compound & space group & system & theory & remark & result \\
\hline
gallium mononitride (GaN) & - & nitrogen–gallium divacancy, N↑ − N↓ equivalent to 2 μB at q = +2 and 1 μB at q = +1 & HISS & such values missed their lab check & vertical emission energy if radiative (electron capture at charge +2) 2.08 eV; vertical photoionization energy (electron release from charge +1) 3.53 eV; vertical emission energy if radiative (hole capture at charge +1) 0.53 eV; vertical photoionization energy (hole release from charge +2) 1.98 eV \\
bixbyite diindium trioxide & Ia-3, #206 & hydrogen interstitial complexed with the indium vacancy, charge -1, spin 1/2, on the In site with 6 O at a mean 2.19 Å, about C1 symmetry, nucleus: In with 6 O at 2.13 to 2.25 Å, 2.25 Å from the atom with the most spin & DFT-HSE06 & this charge is never the stable one; the isotropic part lacks core polarization & isotropic ¹¹⁵In hyperfine coupling a -66.6 MHz; axial ¹¹⁵In hyperfine coupling b (A∥ = a + 2b) -2.42 MHz \\
Cr(CO)6 on the Si(100)-(2×1):H surface, one H on every dimer atom & - & molecular adsorption, coverage 0.85 nm⁻² & r²SCAN+rVV10 & - & shortest nonbonded distance from adsorbate C to surface H 2.81 Å \\
isolated neutral Cr–Ge atom pair & - & lowest-energy state found, separate α and β spatial orbitals & scalar-relativistic MP2 & unlike r2SCAN's & net number of unpaired spins (1.1 Å apart) 0.00; net number of unpaired spins (1.2 Å apart) 2; net number of unpaired spins (2.2 Å apart) 8 \\
InGaZnO4 in a low-density amorphous state at 5.53 g/cm³ & - & Zn atom (bonded to 4 O; 3.52 Å from the defect) at an O vacancy holding one H (charge +1; as H on metal; the missing O was bonded to 1 In and 2 Ga; nearest metals Ga at 1.7 Å, In at 2.2 Å, Ga at 2.5 Å, Zn at 3.0 Å and Ga at 3.5 Å) & DFT-r2SCAN & such values missed their lab check; a learned potential made the glass & quadrupole coupling C_Q of ⁶⁷Zn -14.9 MHz; field-gradient asymmetry η 0.38 \\
Ir(111), with a quarter layer of O in fcc hollows (2×2) & - & Ga atom (bonded to 3 C, and to O of the surface) of intact adsorbed GaEt3, coverage 0.98 per nm² & PBEsol ΔSCF on r²SCAN+rVV10 geometries & not checked against measurements; at best metastable, as a reacted form is lower & core-level Ga 2p3/2 binding-energy shift (relative to Ga bonded to 3 C in gaseous GaEt3, after adding the adsorbate-free surface's work function) -1.45 eV \\
elemental ruthenium (Ru) & P6_3/mmc, #194 & Be_Ru at the (0001) I2 stacking fault & DFT-r2SCAN & this method missed its lab check & change in the fault energy per 1% of sites (estimated for a dilute random solution) -14.4 mJ/m² \\
SiO2/Si0.75Ge0.25(001) strained to Si & - & Si dangling bond (backed by two Si and one Ge, a centre of the Pb family) near the interface, 0.9 Å into the Si0.75Ge0.25 from interface 1, total charge 0, reaction: Si-H + H2O → Si-OH + H2 & DFT-r2SCAN & one path at one site in one model; an end point may not be fully relaxed; the reactants have a lower arrangement; only H's modes are counted; not checked against measurements & zero-point correction to the forward barrier (with hydrogen) -0.162 eV; zero-point correction to the forward barrier (with deuterium) -0.115 eV; zero-point correction to the reverse barrier (with hydrogen) -0.023 eV; zero-point correction to the reverse barrier (with deuterium) -0.017 eV; zero-point correction to the reaction energy (with hydrogen) -0.139 eV; zero-point correction to the reaction energy (with deuterium) -0.098 eV \\
chlorine-passivated Si0.5Ge0.5(100)-2×1 surface with a single Cl bonded to every dimer atom & - & etch step (*Ge)2(*SiCl)GeCl + HCl(g) → (*Ge)(*SiCl)GeCl2 + *GeH (HCl breaking the Ge-Ge back bond), reacting Ge initially bonded to Cl (2.16 Å), Ge (2.44 Å), Ge (2.45 Å) and Si (2.47 Å), breaking the 2.45 Å bond, cell area 1.22 nm² & r²SCAN+rVV10 & this method missed its lab check on barriers; a lower path may exist; one random arrangement of the alloy & activation barrier (from the adsorbed state) 1.73 eV; transition-state energy (relative to the separated reactants) 1.56 eV; reverse barrier 1.24 eV; overall barrier (largest rise from any state to a later one) 1.73 eV \\
HN(CH3)2 adsorbed on Si-terminated tetragonal MoSi2(112) precovered with 2.4 N(CH3)2 per nm² & - & 1.24 nm² cell & rev-vdW-DF2 & this method missed its lab check on clean surfaces & adsorption energy (negative if bound) -1.33 eV; change in adsorption energy from the clean surface (positive if weaker) 0.09 eV \\
monoclinic hafnium(IV) oxide & - & gold interstitial, N↑ − N↓ equivalent to 1 μB at q = +2 and 0 μB at q = +1 & DFT-HSE06 & one charge is never the lowest (negative U); one vibration describes it poorly; such values missed their lab check & Huang Rhys factor (charge +2, from the geometry of charge +1) 130; effective phonon energy (charge +2, along the +2/+1 configuration coordinate) 12 meV; Huang Rhys factor (charge +1, from the geometry of charge +2) 120; effective phonon energy (charge +1, along the +2/+1 configuration coordinate) 12 meV; emission width at 0 K (electron capture at charge +2) 0.38 eV \\
Ce-doped tetragonal HfO2 (P42/nmc) with 9.38% of the cation sites substituted & - & no applied stress, one SQS realization with cell contents Hf29Ce3O64 & r²SCAN+rVV10 & this method missed its lab check & energy relative to the polar Pca21 phase 56.3 meV per formula unit \\
[Y(C5H7O2)(H2O)6]²⁺(aq) & - & dodecahedral, singlet, ligand bound by 2 carbonyl O; ligand, in any protonation state: acetylacetonate & B3LYP-D4/C-PCM with no outer waters & - & O-H bond length of the most positive H 0.970 Å; zero-point energy 669.5 kJ/mol; coordination number of Y 8 \\
NdGaO3 perovskite & - & orthorhombic Pnma, pseudocubic axes a ≤ b ≤ c, single domain at 0 K, cell clamped at its zero-stress geometry & DFT-PBEsol & - & lowest principal static permittivity 20.0; middle principal static permittivity 20.4; highest principal static permittivity 21.4 \\
zirconium trialuminide (Al3Zr) & I4/mmm, #139 & off-center substitutional O at the Al site, 4c sublattice of Al, Strukturbericht D0_23 & DFT-PBEsol & not checked against measurements & formation energy relative to that of O's most stable site (extreme Al-rich limit, where a native defect costs no energy) 2.67 eV; formation energy relative to that of O's most stable site (extreme Zr-rich limit, where a native defect costs no energy) 1.18 eV; formation energy relative to that of O's most stable site (chemical potentials midway between their two extremes) 1.61 eV \\
elemental tantalum (Ta) & Im-3m, #229 & step running along the [001] direction on the (110) facet, vicinal model: unreconstructed (310), single-height steps, terrace width = 4.6 Å & RPBE on rescaled PBEsol geometries & the same calculation in r2SCAN+rVV10 missed its lab check & step formation energy per period 414 meV; step formation energy per length 124.0 meV/Å \\
hafnium zirconate (HfZrO4) & Cmmm, #65 & germanium-on-hafnium substitution & DFT-r2SCAN & - & distance from the Ge atom to its nearest neighbour, O (charge +1) 1.90 Å; displacement of the Ge atom from the lattice site (charge +1) 0.10 Å; distance from the Ge atom to its nearest neighbour, O (charge 0) 1.96 Å; displacement of the Ge atom from the lattice site (charge 0) 0.01 Å \\
gaseous B(OEt)2 & - & name: diethoxoboron & ωB97M-V without VV10//ωB97X-D3(BJ) & - & dipole moment 2.03 D \\
O interstitial near the amorphous HfO2/amorphous In3GaZn2O8 interface & - & at a depth of 2.8 Å in amorphous HfO2 from interface 1, bonded to 3 Hf + 1 O for q = +2 and to 3 Hf for q = -2 & DFT-HSE06 & one site in one model; the defect moves or rebonds away from this site; a charge may be bound only by the small cell & net spin moment (charge state +1) 1 μB; length of the O atom's shortest bond, to Hf (charge state +1) 2.145 Å; intrinsic atomic orbital (IAO) charge of the O atom (charge state +1) -0.65 e; largest Hirshfeld spin of one atom, on O (charge state +1) 0.45 μB \\
amorphous indium-gallium oxide (3:1 In:Ga) & - & O atom (bonded to 3 In and 1 Ga; 2.88 Å from the defect) at interstitial H (charge +1; as a hydroxyl; nearest metals In at 2.4 Å, Ga at 2.7 Å, In at 2.7 Å, In at 2.8 Å and In at 2.9 Å) & HSE06 on r²SCAN geometries & such values missed their lab check; a learned potential made the glass & quadrupole coupling C_Q of ¹⁷O 1.57 MHz \\
the reaction cyclo[CH2CH2CH2CHCH]* → cyclo[CH2CH2CHCHCH]* + H* on Ni(111) & - & - & RPBE//rev-vdW-DF2 & not checked against measurements & reaction energy (each species adsorbed separately) 0.01 eV \\
amorphous In-Ga-Zn oxide (In:Ga:Zn = 5:1:6) & - & O atom (bonded to 2 In and 1 Zn; 2.39 Å from the defect) at interstitial H (charge +1; as a hydroxyl; nearest metals Zn at 2.5 Å, Zn at 2.6 Å, In at 2.7 Å, In at 3.0 Å and Zn at 3.3 Å) & LAK on r²SCAN geometries & such values missed their lab check; a learned potential made the glass & quadrupole coupling C_Q of ¹⁷O 3.92 MHz \\
copper (Cu) & Fm-3m, #225 & freestanding 1.99-nm-diameter nanowire oriented along the [110] direction, temperature 300 K, axial current flow, 69 atoms in the 1D unit cell & PBEsol on rescaled r²SCAN geometries & not checked against measurements; the k-mesh may miscount a channel & ballistic conductance 44.9 G₀; ballistic conductance per cross-sectional area 1.12 ×10¹⁵ S/m²; ratio to the bulk's ballistic conductance per area 0.950; ratio to the bulk's conductivity (at the same constant relaxation time) 0.785 \\
a-Al2O3 (7.2 OH/nm²) & - & H2 adsorbed on a full inhibitor layer of hexamethyldisilazane (bound by SiMe3(NHSiMe3) + H* → SiC3H9* + SiC3H11N; 2.7 per nm²), A = 1.11 nm², P = 10 Pa & transition-state theory on ωB97M-V//r²SCAN+rVV10 & r2SCAN+rVV10 missed its lab check on layers' densities and losses; one patch of a glass that a learned potential made; the slab has a lower form & log10 of the equilibrium fractional coverage by the intact molecule, ignoring reactions (250 °C) -8.0 \\